Computed values

SiO₂(101) (α-cristobalite, single SiOH: 4.9 nm⁻²), Mn atom (in CHMnO2; bonded to O, and to 3 O of the surface) of the adsorbed product of the step O-Mn(EtCp)* + HCOOH → O-Mn(O2CH)* + EtCpH (earlier: Mn(EtCp)2 binds at O-H and loses EtCp as EtCpH), adsorption density 0.61 nm⁻² by r2SCAN ΔSCF on r2SCAN+rVV10 geometries (remark: its lab check passed, but had no case like this; its calibration, in a metal, may not carry over; the product may have lower forms; less sure, as electrons probably drifted into a level that the hole pulls down; about the mean of a spin-split line; less sure for a transition metal in a compound) -> core-level Mn 2p3/2 binding energy (from the vacuum level of the adsorbate-free surface, calibrated to one measured line) 647.32 eV